Calculated properties

BiPd6Ba12 (space group Im-3, no. 204); r²SCAN (remark: metallic, and in good metals electrons carry most of the heat); K/μ 1.73; longitudinal elastic wave velocity (vl) 2.42 km/s; transverse speed of sound 1.38 km/s; mean sound velocity vm 1.53 km/s; T_Debye 134 K; κph,min 0.25 W/m·K
InSeO4H (space group P-1, no. 2); r²SCAN; m*_DOS (electrons) 2.1 mₑ; effective density of states at the conduction band edge at 300 K 7.8e+19 cm^-3; ΔE to next CB 0.23 eV; hole effective mass mh* 5.7 mₑ; hole density-of-states effective mass 4.3 mₑ; effective DOS Nv (T = 300 K) 2.2e+20 cm^-3
La4Zn2Ga (space group R-3m); r²SCAN; interband part of Im ε(ω) at a photon energy of 0.5 eV 88; interband part of Im ε(ω) at a photon energy of 0.75 eV 44; interband part of Im ε(ω) at a photon energy of 1 eV 29; interband part of Im ε(ω) at a photon energy of 1.25 eV 30; interband part of Im ε(ω) at a photon energy of 1.5 eV 29; interband part of Im ε(ω) at a photon energy of 2 eV 19
Cu2ZnSiSe4 (space group I-42m); r²SCAN; bulk elastic modulus 72 GPa
Tl4TeIF (space group P21/m, no. 11); r2SCAN+rVV10; Tl 6s electron count per atom (filled states) 1.8; centre of gravity of the occupied Tl 6s states with respect to the top of the valence band -4.94 eV; Tl 6p electron count per atom (filled states) 0.9; centre of gravity of the occupied Tl 6p states with respect to the top of the valence band -3.64 eV; Te 5s electron count per atom (filled states) 1.7; centre of gravity of the occupied Te 5s states with respect to the top of the valence band -10.38 eV
In2YK3O6 (space group C2/m, no. 12); HSE06; calculated E_gap 4.1 eV
In3TbPm2Te6 (space group C2/m, no. 12); r2SCAN+rVV10; average volume per atom 34 Å3/atom
V2Ti2N3 (space group C2/m, no. 12); r²SCAN; bulk modulus under hydrostatic loading 230 GPa
WYO4 (space group Cmmm, no. 65); r2SCAN+U; yttrium electric field gradient (Vzz) 1.75 ×10²¹ V/m²; η of the EFG at Y 0.21; tungsten electric field gradient (Vzz) 27.5 ×10²¹ V/m²; η of the EFG at W 0.49
GaPdBa (space group P213, no. 198); r²SCAN; absorption cross section per particle volume (C_abs/V) for a small sphere immersed in water, 400 to 700 nm 22 μm²/μm³; absorption cross section per particle volume (C_abs/V) for a small sphere immersed in water, 700 to 1350 nm 7.5 μm²/μm³
VTi2Ba3O9 (space group C2/m, no. 12); r2SCAN+U; m*h (17° off [10−1]) 2.2 mₑ; hole mass along the b-axis 2.7 mₑ; m*h (3° off [101]) 36 mₑ
Rh6Ce2P (space group Fm-3m, no. 225); r²SCAN; electronic density of states at the Fermi level N(EF) 0.66 per eV per atom
Cd3TeSe2 (space group Fdd2, no. 43); r2SCAN+rVV10; linear pressure coefficient of Eg 49.0 meV/GPa; calculated band-gap deformation potential dE_g/d ln V -2.45 eV; calculated direct-gap volume deformation potential aV -2.45 eV; bulk modulus under hydrostatic loading 49.9 GPa
UCoI6 (space group P-1, no. 2); HSE06; size of the largest magnetic moment inside any cobalt atomic sphere 2.65 μB; size of the largest magnetic moment inside any uranium atomic sphere 2.01 μB
MnMgSe2 (space group R-3m, no. 166); r²SCAN; mean Mn spin magnetic moment including the spin polarization it induces 5 μB
Ni2AgK3F9 (space group C2/m, no. 12); r2SCAN+U; m*h (2° off [10−1]) 0.94 mₑ; m*h (22° off [101]) 5.5 mₑ; hole mass along the b-axis 8.8 mₑ